Within r²SCAN, an O atom (bonded to 2 In and 2 Ga at 1.88 to 2.33 Å) in In-Ga-O in the amorphous phase (In:Ga at. ratio 1:5) (pristine structure from quench run 4) (remark: such values missed their lab check; a learned potential made the glass; the sign means little, as η is near 1) is found to have a C_Q(¹⁷O) of -2.33 MHz and a quadrupolar asymmetry parameter ηQ of 0.91.

Within PBEsol on HSE06 geometries, Zn on Al's site next to Zn on Al's site in wurtzite AlN [P63mc] (charge 0, spin 1, about Cs symmetry, nucleus: N with 2 Al at 1.86 to 1.87 Å and 2 Zn at 1.98 to 2.20 Å, with the most spin) (remark: not a gapped ground state in this method; sensitive to the k-mesh) is found to have an isotropic hyperfine parameter A_iso of ¹⁴N of 6.33 MHz, a ¹⁴N anisotropic hyperfine constant b (A∥ = a + 2b) of 7.24 MHz, a ¹⁴N nuclear quadrupole coupling constant of 2.64 MHz and a spin density integrated over the atom's Voronoi cell of 0.507 electrons.